Computed values

formula  system  method  remark  result
alpha-cristobalite SiO₂ (101) surface carrying 4.9 × 10¹⁴ single silanols/cm²  band of the antisymmetric N-H stretch of NH2 bonded to Hf (one mode per cell) at the reacting site after the step O-HfBr3* + NH3 → O-HfBr2(NH2)* + HBr (earlier: HfBr4 binds at O-H and loses Br as HBr), simulation cell of 1.6 nm²  DFT (PBEsol)  not checked against measurements; another conformer than in r2SCAN+rVV10; the product may have lower forms  IR intensity per cell with the field normal to the surface 10 km/mol
fully passivated Si(100)-2×1 with one NH₂ on each dimer atom along one side of the row and one H on each along the other  band of the Si-N stretch of NH bonded to Hf and Si (one mode per cell) at the reacting site after the step N-H* + HfCl4 → N-HfCl3* + HCl, simulation cell of 1.2 nm²  DFT (PBEsol)  not checked against measurements; the product may have lower forms; rough, from few k-points  total in-plane IR intensity per cell (both components added) 260 km/mol